formula; system; theory; remark; result
amorphous In-Ga mixed oxide with a molar In-to-Ga ratio of 2:1; "Ga atom (neighbours O at 1.84, 1.87, 1.92 and 1.97 Å; H at 1.73 Å; nearest metal In at 3.11 Å; 1.73 Å from the defect) at an O vacancy with one H 4.3 Å away (charge -1; as H on metal; the missing O was bonded to 2 In and 1 Ga; the metals nearest to the vacant site are In at 1.8 Å, In at 2.0 Å, In at 2.2 Å, In at 2.3 Å and In at 3.8 Å)"; r²SCAN; "such values missed their lab check; a learned potential made the glass; it may ionize in a larger cell; metals trap two of the electrons, and in HSE06 such forms are almost never as stable as charge +1"; "NQCC C_Q for Ga-71 -10.5 MHz; EFG asymmetry parameter η 0.22"
a-In–Ga–Zn–O with cation ratio In:Ga:Zn = 1:2:1; Ga atom (bonded to 4 O at 1.81 to 1.94 Å), pristine, quenched model 6; r2SCAN with semicore states; "such values missed their lab check; a learned potential made the glass"; NQCC C_Q for Ga-71 19.9 MHz